amorphous InGaZnO4 of low density (4.75 g/cm³), O atom (neighbours Ga at 1.82 Å (which has 4 O), Zn at 1.97 Å (4 O), Zn at 2.03 Å (4 O); H at 2.29 Å; 2.29 Å from the defect) at an O vacancy holding one H (charge -1; as H on metal; the missing O was bonded to 3 In; nearest metals In at 1.6 Å, In at 1.9 Å, In at 2.1 Å, Zn at 3.0 Å and Zn at 3.3 Å)
functional: LAK ΔSCF on r2SCAN geometries
remark: not checked against measurements; a learned potential made the glass; it may ionize in a larger cell; metals trap two of the electrons, and in HSE06 such forms are almost never as stable as charge +1; without the cell's charged background, about 0.2 eV higher per unit of positive charge
EB(O 1s) − ⟨EB(O 1s, defect-free film)⟩: -0.71 eV